transition-state theory on r2SCAN+rVV10 gives the reaction O-H* + Mo(C6H6)2 → O-Mo(C6H6)(C6H6·H)* at a full inhibitor layer of bis(dimethylamino)dimethylsilane (bound by SiMe2(NMe2)2 + H* → SiC4H12N* + C2H7N; 2.1 per nm²), less one molecule per cell, on amorphous SiO2 with 4.1 OH per nm² (1.45 nm² cell, gas at 10 Pa) (remark: not checked against measurements; a spectator ligand has slipped on or left its metal; a structure isn't fully relaxed; one patch of a glass that a learned potential made; the product can fall back, so it assumes a further step that takes 1 s; the reference layer relaxed to a lower form; the slab has a lower form; with estimated vibrations) a log10 of the net rate per site in s⁻¹ at 150 °C, ignoring competing reactions of -15.4, a log10 of the net rate per site in s⁻¹ at 250 °C, ignoring competing reactions of -12.6 and a log10 of the net rate per site in s⁻¹ at 350 °C, ignoring competing reactions of -11.8.